Computed values

Within SevenNet-0 (machine-learned potential), Zr2SiGeO8 in I-4m2 is found to have a Hill-averaged shear modulus G_H of 81.24 GPa, a Hill-averaged Young's modulus of 213.7 GPa, a C11 of 341.4 GPa, a C12 of 73.41 GPa, a C13 of 129.5 GPa and a C33 of 409.4 GPa.

Within HSE, v(Sc)^{×} in In2NSc6 in Fm-3m, cubic (36-site supercell, all Δμ = 0 relative to the elemental phases) (remark: doubtful: it includes the strain energy of another functional's geometry) is found to have a formation energy E_f of 1.3 eV.

Ge6PbSi4Sn in C2, monoclinic was studied in r²SCAN, where its computed E_g equals 0.4 eV.

A 2D sheet of ordered WSe0.5Te1.5 in P2_1/m, monoclinic (number of layers: 1) was studied in revTPSS (remark: doubtful: it includes the strain energy of another functional's geometry), where its E_f equals -0.2 eV per atom.

Within MACE-MPA-0 (machine-learned potential), a neutral Cu-on-Si antisite (next to 4 Ir and 1 Si) in Sr2Ir2CuSi3 in Amm2 (32-atom cell, from the pure elements) is found to have a formation energy E_f of 2.1 eV.

Within BEEF-vdW, Co19Fe2Pd9 in P-62m, hexagonal (pair arrangement: intermediate) is found to have a density of states N(E) averaged over approximately E_F ± 0.4 eV of 1.002 states/eV per atom, a spin polarization near E_F of -68.71 %, a net spin magnetic moment per cell of 40.92 Bohr magnetons and a largest atomic spin magnetic moment of 2.945 Bohr magnetons.

Within GGA-PBEsol, SrPtGa in P63/mmc is found to have a density of states N(E) averaged over approximately E_F ± 0.4 eV of 0.562 states/eV per atom.

A (100) film of CeCu2Si2 (about 8 Å thick, with Y for the outermost Ce) was studied in MS0, where its computed E_g equals 0.0 eV.

Au(Zn) in CaGa3Zn2 in P6/mmm, hexagonal (1/12 substitution) was studied in HSE, where its energy of substitution equals -0.7 eV.

Al substituting for Ga (12-fold site) in AgGa6 in P4/mmm (1 in 24) was studied in r2SCAN+SOC, where its density of states N(E) averaged over approximately E_F ± 0.4 eV equals 0.341 states/eV per atom.

Within PET-OMat-S (machine-learned potential), the (1 0 0) facet of FeIr3Ru in C2/m, monoclinic (film thickness 9.7 Å) is found to have a γ_surf of 2.7 J/m^2.

Within HSE, Ga(Ge) in calcium orthogermanate (Ca2GeO4) in Fddd, orthorhombic (1/6 substitution) is found to have a computed maximum bandgap in the neighbourhood of the Fermi energy of 4.497 eV, a computed energy separation between the highest filled and lowest empty states of 0.293 eV, a net spin magnetic moment per cell of 1 Bohr magnetons and a largest atomic spin magnetic moment of 0.201 Bohr magnetons.

Within r²SCAN, the (0 0 1) facet of CN2Ti3 in P4/nmm, tetragonal (film thickness 12.7 Å) is found to have a density of states N(E) averaged over approximately E_F ± 0.2 eV of 0.340 states/eV per atom.

Within vdW-DF2, ordered Cs0.5Rb0.25K0.25CdSb0.5As0.5 in P1, triclinic (remark: doubtful: it includes the strain energy of another functional's geometry) is found to have an E_f of -0.4 eV per atom.

Within r²SCAN, a neutral In interstitial in Pd8In2Bi in P4/mmm (33-atom cell) is found to have a density of states N(E) averaged over approximately E_F ± 0.4 eV of 0.332 states/eV per atom.

Within HSE, the (1 0 0) facet of AgF5Fr in C2/m, monoclinic (film thickness 8.9 Å) is found to have a workfunction of 9.0 eV.